First-principles data

| Formula | Symmetry | Case | Functional | Remark | Result | experiment |
|---|---|---|---|---|---|---|
| tetragonal ordered AlAs₀.₈Sb₀.₂ | I4̄m2, No. 119 | - | r²SCAN | - | electron effective mass m* 0.35 m₀ | - |
| hexagonal Ga₂Mg₃Ca₃ | P6̄2m, No. 189 | - | r2SCAN+D3(BJ) | - | average DOS within approximately ±0.2 eV of the Fermi level 0.485 states/eV per atom | - |
| rhombohedral Hg₃MgS₂Te₂ | R3m, No. 160 | -1% biaxial strain parallel to (0001) | PBEsol+D3(BJ) | - | volume per atom 28.2 Å³ per atom | - |
| orthorhombic Pd₃Pt | Cmmm, No. 65 | - | r²SCAN | - | volume per atom 15.0 Å³ per atom | - |
| Sn2SiGe5 | Cm | - | GGA-PBEsol | - | Γ-point frequency of the computational cell's topmost phonon branch 349.0 cm-1; excess enthalpy over a mechanical mixture of Imm2 SnSi₃ and Imm2 SnGe₃ 6.707 meV/atom | - |
| Pt9AlGa2 | P-3m1 | - | AM05 | - | average DOS within approximately ±0.4 eV of the Fermi level 0.578 states/eV per atom; excess enthalpy over a mechanical mixture of Pm3̄m Pt₃Al and Pm3̄m Pt₃Ga 0.477 meV/atom | - |
| monoclinic AgLiBa₂P₂ | C2/m, No. 12 | - | AM05 | doubtful: it includes the strain energy of another functional's geometry | ΔHf -0.83 eV atom⁻¹ | - |
| monoclinic Ga₂In₂N₃As | Pm, No. 6 | - | HSE12s | - | computed band-gap energy 0.00 eV | - |
| Li2ZnSiSe4 | I-4 | - | MS2 | doubtful: it includes the strain energy of another functional's geometry | ΔHf -0.88 eV atom⁻¹ | - |
| hexagonal RuGe | P6/mmm, No. 191 | lattice fixed to that of FeGe | HSE06 | - | average DOS within approximately ±0.2 eV of the Fermi level 0.360 states/eV per atom; electron spin polarization in an energy window around EF -40.45 %; maximum local spin moment 0.986 μ_B | - |
| monoclinic Zn₂CdTe₃ | Cc, No. 9 | -1.5% biaxial strain parallel to (001) | GGA-PBEsol | - | strain energy per atom 3.996 meV/atom; mean biaxial stress (tension positive) -1.455 GPa | - |
| monoclinic MgGeSbAsO₈ | Cm, No. 8 | - | r²SCAN | - | volume per atom 11.8 Å³ per atom | - |
| trigonal Ga₃CuSc₂ | P3m1, No. 156 | - | r2SCAN+rVV10 | - | ΔHf -0.65 eV atom⁻¹ | - |
| PoO2 | Fm-3m | +3% biaxial strain in the (001) plane, other dimensions held | HISS+SOC | - | computed band-gap energy 2.15 eV | - |
| trigonal ZrY₂N₃ | P3̄m1, No. 164 | under 8 GPa | r2SCAN+D3(BJ) | - | computed band-gap energy 0.00 eV | - |
| LiNbO3-type TiZnO₃ | R3c, No. 161 | under uniaxial strain of -3% in the [0001] direction | TPSSh | - | computed band-gap energy 3.95 eV | unstrained TiZnO3 (R-3): band gap 3.1 eV |
| orthorhombic PdTi₅ | Cmmm, No. 65 | - | PET-OMAD-S (machine-learned potential) | - | ΔHf -0.21 eV atom⁻¹ | - |
| tetragonal Zn₂PdNiAs₂ | P4̄m2, No. 115 | - | PET-OMat-S (machine-learned potential) | without LO-TO splitting | highest-frequency Γ mode without LO–TO splitting 218 cm-1 | - |
| scheelite-type YVO4 | I41/a | -3% biaxial strain in the (100) plane, other dimensions held | r²SCAN | - | ⟨dNN⟩ 1.807 Å; minimum first-shell distance around V 1.707 Å; largest V–ligand distance in the first coordination shell 1.713 Å | - |
| monoclinic Fe₂Ag₂SeTe₃ | C2, No. 5 | - | HISS | not the ground state | volume per atom 29.1 Å³ per atom | - |
| orthorhombic InAsO₄ | Cmcm, No. 63 | - | GGA-PBEsol | - | εs 10.5 | - |
| MoWFe6Si4 | I4/mmm | - | GGA-PBEsol | - | volume per atom 11.0 Å³ per atom | - |
| monoclinic Al₂SSe₂ | Cc, No. 9 | under biaxial strain of +2% in the (010) plane, other dimensions fixed | HSE06 | - | computed Eg^dir 3.430 eV | - |
| cubic MgO₂ | - | under uniaxial strain of -1.5% in the [001] direction | WC | - | volume per atom 9.5 Å³ per atom | - |